bare Ru(0001), reaction Hf(MeCp)2Me(OMe) → Hf(MeCp)2(OMe)* + Me* (Hf(MeCp)2Me(OMe) = methoxo(methyl)bis(methylcyclopentadienyl)hafnium) at a full inhibitor layer of (dimethylamino)trimethylsilane (bound by SiMe3(NMe2) → SiC5H14N* + ½ H2; 1.9 per nm²), 1.57 nm² cell; r2SCAN+rVV10 (remark: not checked against measurements; a product has no bond to the surface, and might desorb; the inhibitors move aside, over an unknown barrier); reaction energy from the separated reactants to the adsorbed products: 0.15 eV
rutile TiO₂ with 1 La_Ti and 1 Li_i per 8-f.u. cell, lowest arrangement found, stress-free, space group P1, the ideal rutile cell's axes a ≤ b; r2SCAN+rVV10 (remark: not checked against measurements; the rutile cell is partly reconstructed; the cell is polar, so this may be a frozen ferroelectric's response; undoped rutile TiO2 comes out much too soft; includes local shifts around the defects); formal-charge ionic polarization: 22.5 μC/cm2
thermal ALD of TaSi2 on Si-terminated TaSi2(10-12) from TaBr5, then Si2H6, doses: 10 Pa for 2 s then 100 Pa for 10 s, with 5 s purges; a mean-field microkinetic model on optB88-vdW//rev-vdW-DF2 (worse than guessing on published processes) (remark: this model missed its lab check; some by-products' volatility is assumed; saturation is unsure, as dense layers rebuild the surface; a dose's limit may be the assumed depth at some temperatures); upper temperature limit of the ALD window (scanned from 50 to 400 °C): 375 °C
the gas-phase dissociation mmp⁻ → Me2CO + CH2OMe⁻ (rearranged), parent molecule: 1-methoxy-2-methyl-2-propoxyl radical; ωB97M-V//ωB97X-D3(BJ) (remark: not checked against measurements); D(0 K): 0.14 eV
an isolated pair of neutral C and S atoms, lowest electronic state found, positive if the S end is positive; scalar-relativistic r2SCAN; dipole moment at R = 0.8 Å: 3.85 D; dipole moment at R = 0.9 Å: 4.04 D; dipole moment at R = 1 Å: 3.90 D; dipole moment at R = 1.1 Å: 3.66 D; dipole moment at R = 1.2 Å: 3.35 D; dipole moment at R = 1.3 Å: 2.97 D
amorphous form of InGaZnO₄, O atom (neighbours Ga at 1.84 Å (which has 4 O), In at 2.17 Å (6 O), In at 2.22 Å (6 O), In at 2.59 Å (6 O); 3.96 Å from the defect) at an O vacancy holding one H (charge +1; as H on metal; the missing O was bonded to 2 Ga and 1 Zn; nearest metals Zn at 2.2 Å, Ga at 2.2 Å, Ga at 2.4 Å, Zn at 2.8 Å and Ga at 3.2 Å); r2SCAN (remark: such values missed their lab check; a learned potential made the glass); ¹⁷O quadrupolar coupling constant C_Q: 4.38 MHz; EFG asymmetry parameter η: 0.11
ZnO (zinc(II) oxide), Li_Zn defect, charge -1; PBEsol; on-site IFC of Li (softest axis): 4.4 eV/Å²; middle eigenvalue of the on-site force-constant matrix of Li: 4.7 eV/Å²; on-site spring constant k_max of lithium in the direction of greatest stiffness: 4.7 eV/Å²
quartz (silicon dioxide) (space group P3₂21), (N_O + P_Si) complex, charge -1, spin 1/2, about C1 symmetry, nucleus: Si with 4 O at 1.60 to 1.63 Å, 2.98 Å from the atom with the most spin; HSE06 (remark: this charge is never the stable one); Voronoi atomic spin population ρ: 0.002 electrons; s-orbital spin population in the atom's PAW sphere: -0.001 electrons; p-projected spin magnetization within the atom's PAW sphere: -0.002 electrons; d-orbital spin population in the atom's PAW sphere: 0.001 electrons
B2 NiAl (space group Pm-3m); optB88-vdW; relative change in optimized cell volume vs. vdW-DF2-B86R (rev-vdW-DF2): 0.7 %
disordered RuO₂ layer on Ru(0001), with 3.8 OH per nm² (a model of ruthenium's native oxide), reaction O-H* + HfCl4 → O-HfCl3* + HCl at a full inhibitor layer of (dimethylamino)trimethylsilane (bound by SiMe3(NMe2) + H* → SiC3H9* + C2H7N; 2.5 per nm²), 1.57 nm² cell, gas at 10 Pa; transition-state theory on r2SCAN+rVV10 (remark: not checked against measurements; from a constrained structure, not a true saddle; one patch of a glass that a learned potential made; other bonds change too; the inhibitors move aside, over an unknown barrier; the top may be a constrained point on the way into the layer; with estimated vibrations); Arrhenius activation energy Ea with the adsorbed state as initial state, T = 250 °C: 0.66 eV; log10 of the prefactor of the reaction from the adsorbed state in s⁻¹ at 250 °C: 12.1; log10 of the rate constant from the adsorbed state in s⁻¹ at 250 °C: 5.7; log10 of the reaction probability at 250 °C: -7.6
CH₂CH(CH)O adsorbed on the Mo (111) facet; rev-vdW-DF2 (remark: this method missed its lab check); ΔEf (vs. CH₄(g), H₂O(g), H₂(g)): 1.89 eV
hydroxylated (111) facet of bixbyite-structured In₂O₃ with 3.4 bridged OH groups/nm², band of the umbrella of CH3 bonded to Si (3 modes per cell) at the reacting site after the step O-H* + SiMe3(NMe2) → O-SiMe3* + HNMe2, 1.8 nm² cell; rev-vdW-DF2 (remark: such values missed their lab check in r2SCAN+rVV10; the product may have lower forms); intensity-weighted mean harmonic frequency: 1224 cm^-1